Formula; Symmetry; Case; Theory; Remark; Result; lab value
Cu3Au-type VPt3; -; -1.5% biaxial strain in the (111) plane; DFT-r2SCAN; -; "D(E) averaged from about 0.2 eV below to about 0.2 eV above EF 0.919 states/eV per atom; ⟨vF⟩ 3.131 10⁵ m/s; spin polarisation of the electronic states near the Fermi level 59.91 %; highest spin magnetic moment among all atomic sites 1.689 μB"; unstrained VPt3 (phase not stated): ordered moment = 1 μB (for V, 1.7 K, atomically ordered)
dhcp Al; P63/mmc, #194; -; optB88-vdW; -; "D(E) averaged from about 0.2 eV below to about 0.2 eV above EF 0.415 states/eV per atom; ⟨vF⟩ 13.08 10⁵ m/s"; -
Sc3GaC; Pm-3m, #221; -; DFT-PBEsol; doubtful; D(E) averaged from about 0.2 eV below to about 0.2 eV above EF 0.166 states/eV per atom; -
Ga2SSeTe; -; sheet, on the lattice of Sb2SSeTe; DFT-PBEsol; -; D(E) averaged from about 0.2 eV below to about 0.2 eV above EF 0.461 states/eV per atom; -
ε-Ti2N; P42/mnm; +3% uniaxial strain along [100], other dimensions held; r2SCAN+rVV10; -; D(E) averaged from about 0.2 eV below to about 0.2 eV above EF 0.467 states/eV per atom; -
W2VGe2Si4; C2/m, #12; -; DFT-r2SCAN; -; D(E) averaged from about 0.2 eV below to about 0.2 eV above EF 0.300 states/eV per atom; -
ScAuGe; P63mc; +3% biaxial strain in the (11-20) plane, other dimensions held; SCAN; doubtful: the average over energy may be far from the value at the Fermi level itself, and can even change the other way; D(E) averaged from about 0.2 eV below to about 0.2 eV above EF 0.365 states/eV per atom; -
Pd3Cu3Sn2; R-3m, #166; -; DFT-r2SCAN; -; D(E) averaged from about 0.2 eV below to about 0.2 eV above EF 0.288 states/eV per atom; -